First-principles data

| Crystal | Symmetry | Method | Result |
|---|---|---|---|
| Ti6Fe5Ir | Immm | r2SCAN | magnetization 0.093 T; spin polarization at E$_F$ 34 % |
| HfAg2 | I4/mmm | r2SCAN | C$_{abs}$/V of a small sphere in water (400–700 nm) 16 μm²/μm³; C$_{abs}$/V of a small sphere in water (700–1350 nm) 5.1 μm²/μm³ |
| La2NTe | Cccm | r2SCAN+rVV10 | number of electrons in occupied 5s states per Te atom 1.7; VBM-referenced center of mass of the occupied Te 5s partial DOS -11.39 eV; number of electrons in occupied 5p states per Te atom 4.6; VBM-referenced center of mass of the occupied Te 5p partial DOS -3.04 eV |
| orthorhombic GaNpO | No. 59 | r2SCAN | magnetic moment at the Np site 3.38 Bohr magnetons; magnetic moment at the O site -0.04 Bohr magnetons |
| triclinic GaNpO$_4$(OH)$_2$ | No. 2 | r2SCAN | hole mass 17° off [10$\bar{1}$] 1.2 mₑ; hole mass 19° off [111] 2.5 mₑ; hole effective mass m$_h$* at 15° from the b* axis 3.8 mₑ |
| tetragonal NbZnGaAl | No. 119 | r2SCAN | C11 212 GPa; C12 156 GPa; C13 55.6 GPa; C33 247 GPa; C44 95.0 GPa; C66 165 GPa |
| monoclinic BaAs$_2$Se$_4$ | No. 9 | r2SCAN+rVV10 | VBM-referenced center of mass of the occupied Se 4p partial DOS -2.41 eV |
| CsAu3Si | C2/m | r2SCAN | reflectivity (450 nm) 39 %; reflectivity (550 nm) 38 %; reflectivity (633 nm) 38 %; reflectivity (650 nm) 38 % |
| orthorhombic AgCrTaS$_4$ | No. 74 | r2SCAN | N(E$_F$) 0.36 per eV per atom |
| rhombohedral Y$_2$CO | No. 166 | r2SCAN | interband ε$_2$ at 3 eV 5.5; interband ε$_2$ at 5 eV 4.7 |
| tetragonal TiV$_4$W$_5$ | No. 123 | r2SCAN | number of electrons in occupied 3d states per Ti atom 2.9; centre of gravity of the occupied Ti 3d states with respect to the Fermi energy -1.45 eV; number of electrons in occupied 3d states per V atom 3.9; centre of gravity of the occupied V 3d states with respect to the Fermi energy -1.60 eV; number of electrons in occupied 5d states per W atom 5.1; centre of gravity of the occupied W 5d states with respect to the Fermi energy -2.10 eV |
| C2H7N7O3 | Fdd2 | r2SCAN+rVV10 shifted to the HSE06 gap | static index of refraction (electronic only) 1.61; ε$_∞$ 2.60; refractive index at 589 nm 1.64; Δn(λ → ∞) 0.143; birefringence at a wavelength of 589 nm 0.153; Abbe value 39 |
| monoclinic Y$_4$AlTeSe$_2$ | No. 10 | r2SCAN+rVV10 | interband ε$_2$ at 0.5 eV 25; interband ε$_2$ at 0.75 eV 25; interband ε$_2$ at 1 eV 20; interband ε$_2$ at 1.25 eV 14; interband ε$_2$ at 1.5 eV 12; interband ε$_2$ at 2 eV 8.9 |
| orthorhombic Zr$_3$NiC | No. 63 | r2SCAN | Fermi-level DOS projected onto Zr 4d orbitals (per eV per Zr atom) 0.67; Fermi-level DOS projected onto Ni 3d orbitals (per eV per Ni atom) 0.46; Fermi-level DOS projected onto C 2p orbitals (per eV per C atom) 0.10 |
| monoclinic C$_{17}$H$_{16}$O$_4$S | No. 9 | r2SCAN+rVV10 | volume per atom 9.7 Å³ per atom |
| hexagonal BaSn$_3$O$_4$ | No. 190 | r2SCAN | valence-band separation E$_{v1}$ − E$_{v2}$ 0.00 eV |
| NaYSn2Cl8 | P2/m | r2SCAN+rVV10 | E_above_hull 47 meV atom⁻¹; E$_{coh}$ per atom 3.73 eV per atom; density 3.06 g cm⁻³; ΔH$_f$ (incl. SOC) -1.820 eV per atom |
| SrZnSi | P63/mmc | r2SCAN | Fermi-level DOS projected onto Sr 4d orbitals (per eV per Sr atom) 0.28; Fermi-level DOS projected onto Zn 3d orbitals (per eV per Zn atom) 0.005; Fermi-level DOS projected onto Si 3p orbitals (per eV per Si atom) 0.13 |
| rhombohedral HfRh$_4$Al$_3$ | No. 166 | r2SCAN | N(E$_F$) with SOC 0.48 per eV per atom; cohesive energy per atom with spin-orbit coupling (SOC) 5.82 eV per atom |
| monoclinic Ba$_2$CaCuGa$_2$F$_{14}$ | No. 15 | HSE06 | calculated direct gap E$_g$^dir 5.21 eV |
| tetragonal BaAu$_2$ | No. 141 | r2SCAN | calculated fundamental gap including spin–orbit effects 0.00 eV |
| monoclinic Cu$_2$PtO$_5$ | No. 15 | HSE06 | largest unsigned sphere-projected magnetic moment among copper sites 1.01 Bohr magnetons; largest unsigned sphere-projected magnetic moment among oxygen sites 0.43 Bohr magnetons |
| BaCo2GeAs | I4mm | r2SCAN | magnetic moment 0.00 μB/atom |
| orthorhombic Ca$_2$ScGaS$_5$ | No. 36 | r2SCAN | magnitude of the Ga quadrupole coupling constant 21.3 MHz; highest nuclear quadrupole resonance frequency of gallium 11.8 MHz |